Compound; Symmetry; System; Theory; Remark; Result
Ca3SiO; Imma; nitrogen-on-silicon substitution (N(Si)), in the growth that favours it most; r²SCAN with HSE06 band edges; -; "formation energy at the VBM for charge state +1 2.09 eV; formation energy at the VBM for charge state 0 2.55 eV; formation energy at the VBM for charge state -1 3.48 eV"
copper silver sulfide (AgCuS); Pnma; fluorine-on-sulfur substitution (F(S)), in the growth that favours it most; r²SCAN with HSE06 band edges; -; "formation energy at the VBM for charge state +1 1.01 eV; formation energy at the VBM for charge state -1 2.31 eV"
strontium yttrium tantalate (Sr2YTaO6); P21/c; strontium monovacancy (V(Sr)), in the growth that favours it most; r²SCAN with HSE06 band edges; -; formation energy with the Fermi level at midgap 0.60 eV
Y3Ni4B4C3; I4/mmm; neutral nickel monovacancy (V(Ni)), Ni-rich; DFT (r2SCAN); -; formation energy E_f 2.07 eV
CuGeF6; P-1; (10-1) surface, ending in F over 2 F, from the bulk band edges; DFT (r2SCAN); -; electron affinity χ 6.93 eV
ScTiSbO6; P-31c; interstitial hydrogen (H(i)), in the growth that favours it most; r²SCAN with HSE06 band edges; further charges may be stable; formation energy with the Fermi level at midgap -0.48 eV
Li8N2Se; I41md; lithium self-interstitial (Li(i)), in the growth that favours it most; r²SCAN with HSE06 band edges; -; formation energy with the Fermi level at midgap 0.52 eV
SrCa2BiN; P4/mmm; oxygen-on-bismuth substitution (O(Bi)); r²SCAN+rVV10 with HSE06 band edges; -; "ε(+1/0) − Ev 0.33 eV; Ec − ε(+1/0) 0.50 eV"
Gd3TaO7; P-1; -; DFT (r2SCAN); -; net magnetic moment μ 0.00 μ_B/atom
TmNiBi; F-43m; (100) face, terminated by half a plane of Ni over TmBi; DFT (r2SCAN); -; work function Φ 3.42 eV
zirconium diantimonide (ZrSb2); Pnnm; (110) face, terminated by Sb over 2 Sb; DFT (r2SCAN); -; work function Φ 4.82 eV
Sr5Mn2N6; C2/c; (11-1) face, terminated by Sr (out of SrN) over N (out of SrN) and Sr, from the bulk band edges; DFT (r2SCAN); -; electron affinity χ 2.55 eV
ordered Mg0.25Zn0.75S; I-42m; lithium-on-zinc substitution (Li(Zn)), site 4d at 0 0.5 0.25; r²SCAN with HSE06 band edges; further charges may be stable; "ε(0/−1) − Ev 0.58 eV; Ec − ε(0/−1) 3.04 eV"
KLi2(OH)3; P21/m; (001) face, terminated by H over O; r²SCAN+rVV10; -; vertical relaxation of surface hydrogen (negative towards the centre of the slab) 0.12 Å
BaRhIrO6; P312; (10-11) face, terminated by 2 O over Rh; DFT (r2SCAN); -; work function Φ 5.20 eV
CuAu-ordered copper aluminium disulphide; -; magnesium-on-copper substitution (Mg(Cu)), in the growth that favours it most; r²SCAN with HSE06 band edges; further charges may be stable; "formation energy at the VBM for charge state +1 -0.46 eV; formation energy at the VBM for charge state -1 4.86 eV"
anatase titanium(IV) oxide; -; titanium monovacancy (V(Ti)), in the growth that favours it most; r²SCAN with HSE06 band edges; further charges may be stable; "formation energy at the VBM for charge state -2 9.86 eV; formation energy at the VBM for charge state -4 12.50 eV"
YFeSi2; P21/m; (10-1) face, terminated by Y over Fe; DFT (r2SCAN); -; work function Φ 2.92 eV
ScCuGe; P-62m; neutral germanium monovacancy (V(Ge)), site 1a at 0 0 0, Ge-rich; DFT (r2SCAN); -; formation energy E_f 2.62 eV
Ba2YFe3O8; P4/mmm; (102) face, terminated by half a plane of FeO over Ba; r²SCAN+U; -; "energy separation of unfilled surface states below the conduction-band bottom 0.82 eV; average surface stress (fxx + fyy)/2 (positive in tension) 1.1 N/m"
Co5Al3; Cmmm; (110) face, terminated by half a plane of CoAl over CoAl and 2 Co; DFT (r2SCAN); -; average surface stress (fxx + fyy)/2 (positive in tension) 2.1 N/m
La4ZnIn3; P4/mmm; (100) face, terminated by half a plane of La over ZnIn3; DFT (r2SCAN); -; E_surf 1.16 J m⁻²
V3Te4; C2/m; (001) face, terminated by Te over VTe; DFT (r2SCAN); -; V magnetic moment (topmost sites, within atomic spheres) 2.09 Bohr magnetons
HfNiCuSi2; I-4m2; (001) face, terminated by half a plane of NiCu over Si; DFT (r2SCAN); -; "vertical relaxation of surface nickel (negative towards the centre of the slab) -0.50 Å; vertical relaxation of surface copper (negative towards the centre of the slab) -0.41 Å"
AgCuIn2Se4; I-4; (001) face, terminated by half a plane of CuIn over 2 Se, from the bulk band edges; hybrid DFT (HSE06); -; valence band maximum below the vacuum level 5.05 eV
CaMgCl4; P2/m; -; hybrid DFT (HSE06); -; calculated monolayer energy gap 7.04 eV
indium gallium zinc oxide (InGaZnO4); P2/m; hafnium-magnesium pair (Hf(In)–Mg(Zn)), an ordered alloy; PBE0; -; pair binding energy ((Hf(In)–Mg(Zn))[+1] from Hf(In)[+1] + Mg(Zn)[0], energy released on pairing) 0.06 eV
CuBe2GaSe4; I-42m; (101) face, terminated by half a plane of Cu over Se; DFT (r2SCAN); -; vertical relaxation of surface copper (negative towards the centre of the slab) -0.71 Å
TbCu4Al8; I4/mmm; (110) face, terminated by TbCu2 over 2 Al; DFT (r2SCAN); -; work function Φ 3.38 eV
InGeTe3; R-3; -; r²SCAN+rVV10; -; "area-normalized exfoliation energy 17.1 meV Å⁻²; energy of exfoliation 76 meV atom⁻¹; monolayer IP 5.54 eV; electron affinity of the monolayer 4.22 eV"
Ca2Ta2O7; C2/m; Nd on Ca's site; r²SCAN with HSE06 band edges; -; "number of unpaired electrons outside 4f shells in charge state +1 0.00; number of unpaired electrons outside 4f shells in charge state 0 1; number of unpaired electrons outside 4f shells in charge state -1 0.00"
La2MoN4; P21/c; (001) face, terminated by LaN over N; DFT (r2SCAN); -; calculated energy gap at the surface 2.19 eV